Antisite mixing between the sublattices of RuAl (#221) (degree of long-range order η = 0.51, 1 for perfect order, 0 for a random alloy) was studied in DFT (PBEsol) (remark: run without spin, though such a defect may be magnetic), where its DOS at E_F equals 0.60 states/(eV atom) and its per-atom energy increase over the pristine crystal equals 0.256 eV/atom.

A freestanding [110]-oriented nanowire, 0.44 nm in diameter, of Ta (#229) (longitudinal transport at 300 K, 4 atoms per period) was studied in PBEsol on rescaled r2SCAN geometries (remark: not checked against measurements; run without spin, though it may be magnetic), where its ballistic conductance G_b equals 3.94 G₀, its specific ballistic conductance G_b/A equals 2.01 ×10¹⁵ S/m², its Sharvin conductance per unit area relative to the bulk value equals 1.12 and its relative conductivity σ/σ_bulk (constant-τ approximation, same τ for both) equals 0.983.

Within r2SCAN+rVV10, one H2O molecule in hydrogenated amorphous silicon nitride (SiN:H) with 20% H (modelled as Si44N62H26) (at one cell's lowest site, centred 2.06 Å from the nearest atom of the undisturbed glass, closest contact H to H 1.69 Å, at rest) (remark: the glass is a bond-switching model; for the intact gas, which may also react with the glass) is found to have a QTAIM charge of the molecule of -0.07 e, a largest bond distance within the molecule of 0.997 angstrom, a Δr_max of the host atoms of 0.66 angstrom and a strain energy E_strain of the host glass of 0.13 eV.

Within r2SCAN+rVV10, bis(ethylcyclopentadienyl)ruthenium adsorbed on a full inhibitor layer of (dimethylamino)trimethylsilane (bound by SiMe3(NMe2) + H* → SiC3H9* + C2H7N; 3.0 per nm²) on hydroxylated monoclinic ZrO₂(1̄11) with 4.5 bridging OH nm⁻² (cell footprint 1.33 nm²) is found to have a nearest molecule-to-inhibitor H-H distance of 2.29 angstrom, a height of the precursor Ru atom above the topmost heavy atom of the undisturbed layer of 3.2 angstrom and a total Bader charge of the adsorbed molecule of 0.00 e.

Within DD-PBE0 on HSE06 geometries, a Sb-for-Hf substitution (SbHf) in ordered Hf₀.₅Zr₀.₅O₂ (#7) (polar orthorhombic phase, Hf and Zr in alternate (001) planes, charge -2, spin 1/2, about C1 symmetry, nucleus: O with 2 Zr at 2.11 to 2.16 Å, 1 Hf at 2.19 Å and 1 Sb at 2.36 Å, 5.43 Å from the atom with the most spin) (remark: this charge is never the stable one; a lower, rearranged state exists) is found to have a ¹⁷O Fermi contact term of -9.98 MHz, an anisotropic ¹⁷O hyperfine coupling constant b (A∥ = a + 2b) of -0.61 MHz, a ¹⁷O nuclear quadrupole coupling e²Qq/h of -0.83 MHz and a net spin within the atom's Voronoi cell of 0.007 electrons.

Within r2SCAN+rVV10, lone gallium atom on a free-standing one-layer 1H-WSe₂ membrane with one missing Se atom in the top face (where the adatom comes to rest from above, 2D periodic sheet model with 80 atoms) is found to have a HOMO energy referenced to vacuum at the atom-bearing face of -5.21 eV and a lowest unoccupied molecular orbital (LUMO) energy with respect to the vacuum on the atom's side of the sheet of -4.40 eV.

the oxidative addition reaction PtCl₂(CO)₂ + N₂H₄ → Pt(NH₂)₂Cl₂(CO)₂ in the gas phase was studied in ωB97M-V//ωB97X-D3(BJ) (remark: this method missed its lab check on transition metals' reaction enthalpies), where its molar reaction enthalpy Δ_rH at T = 298 K equals 71.7 kJ/mol, its ΔG_rxn (100 °C, 1 bar) equals 133.7 kJ/mol, its ΔG_rxn (200 °C, 1 bar) equals 150.0 kJ/mol, its ΔG_rxn (300 °C, 1 bar) equals 165.9 kJ/mol and its ΔG_rxn (400 °C, 1 bar) equals 181.5 kJ/mol.

Within transition-state theory on rev-vdW-DF2//r2SCAN+rVV10, the reaction [C2H3O2]* + Ta(NMe2)5 → NMe2* + [C2H3O2]Ta(NMe2)4* (Ta(NMe2)5 = pentakis(dimethylamido)tantalum) at a full inhibitor layer of acetic acid (bound by AcOH → C2H3O2* + ½ H2; 6.7 per nm²), less one molecule per cell, on clean Cu(111) surface (1.48 nm² periodic slab, gas held at 10 Pa) (remark: not checked against measurements; a product has no bond to the surface, and might desorb; a surface atom is drawn up, over an unknown barrier; from a constrained structure, not a true saddle; the constraint may raise the top; the product can fall back, so it assumes a further step that takes 1 s; with estimated vibrations) is found to have a log10 of the net turnover frequency in s⁻¹ at 150 °C, neglecting competing reactions of -14.9, a log10 of the net turnover frequency in s⁻¹ at 250 °C, neglecting competing reactions of -12.4 and a log10 of the net turnover frequency in s⁻¹ at 350 °C, neglecting competing reactions of -10.7.

PH3 adsorbed on Rh(111) was studied in r2SCAN+rVV10//rev-vdW-DF2 (remark: the same calculation in rev-vdW-DF2 missed its lab check on binding energies; the slab's lower magnetic state isn't used), where its adsorption Gibbs free energy ΔG_ads(T, p) at T = 200 °C and p = 10 Pa, harmonic approximation equals -0.80 eV, its adsorption Gibbs free energy ΔG_ads(T, p) at T = 300 °C and p = 10 Pa, harmonic approximation equals -0.58 eV and its adsorption Gibbs free energy ΔG_ads(T, p) at T = 400 °C and p = 10 Pa, harmonic approximation equals -0.36 eV.

Within r2SCAN meta-GGA, 4H-SiC (P63mc) with Al on 2.78% of the Si sites (1.3×10²¹ cm⁻³) (periodic array of neutral dopants, site beside 4 C (hexagonal), at the undoped r2SCAN lattice, a competing form, moved to the site beside 4 C (quasi-cubic), site symmetry 3m) (remark: not checked against measurements) is found to have an energy referenced to the most stable defect geometry with local symmetry 3m of 0.00 eV, a mean Al nearest-neighbour bond length of 1.973 angstrom, a shortest nearest-neighbour bond length at the aluminum atom of 1.969 angstrom, a d_max(Al–NN) of 1.974 angstrom and an Al offset from the regular lattice position of 0.00 angstrom.

Within PBEsol ΔSCF on r2SCAN+rVV10 geometries, a C atom (in C4H12NSi; bonded to 3 H and C; one of 2 alike) of reacted SiH3(NEt2) (split into C4H12NSi (on Co and Si) and H (on Co and Si)) on bare CoSi2(111), ending in a Si-Co-Si trilayer (coverage 0.91 per nm²) (remark: not checked against measurements; other products may be lower) is found to have a core-level C 1s binding-energy shift (relative to C bonded to 3 H and C in gaseous SiH3(NEt2), after adding the adsorbate-free surface's work function) of -0.60 eV.

Within RPBE//rev-vdW-DF2, the decomposition of surface-bound CHCHC(CHC)CHCH to surface-bound CHCHC(CHC)CHC and hydrogen adatom on Co(0001) (remark: not checked against measurements) is found to have a reaction energy with each species adsorbed separately of 0.04 eV.

an isolated pair of neutral Mn and Sn atoms (lowest electronic state found, classical scattering by the repulsive part of the potential, by centre-of-mass energy) was studied in scalar-relativistic PBE0 (remark: not checked against measurements), where its transport cross section at 100 eV equals 4.53 Å², its transport cross section at 300 eV equals 2.76 Å², its transport cross section at 1000 eV equals 1.45 Å² and its transport cross section at 3000 eV equals 0.769 Å².

Within r2SCAN+rVV10, the anatase polymorph of TiO₂ (orthorhombic Imma film, (100) orientation, biaxial strain of -3%) (remark: not checked against measurements; its symmetry isn't settled) is found to have a strain-induced energy change ΔE from the zero-stress state of 68.3 meV per formula unit and an average in-plane stress (tensile positive) of -11.7 GPa.

Within r2SCAN+rVV10, one H2O molecule in porous organosilicate glass (SiCOH) with a CH3:Si ratio of 2:3 (Si₂₇C₁₈O₄₅H₅₄ model) (at rest in the lowest-energy site of one cell, centered 2.34 Å from the nearest atom of the pristine glass, shortest contact H–O 1.99 Å) (remark: the glass is a bond-switching model) is found to have a QTAIM charge of the molecule of -0.03 e, a largest bond distance within the molecule of 0.970 angstrom, a Δr_max of the host atoms of 0.24 angstrom and a strain energy E_strain of the host glass of 0.04 eV.

Within r2SCAN meta-GGA, TiN (#225) (biaxial tension, ε_xx = ε_yy, σ_zz = 0, z ⊥ (110)) (remark: not checked against measurements; run without spin, though a magnetic state lies lower at the highest stress; approximate; only a few wavevectors were tested) is found to have a true stress at the onset of the first instability (soft phonon mode) of 37.4 GPa and a biaxial engineering strain at first instability of 8.0 %.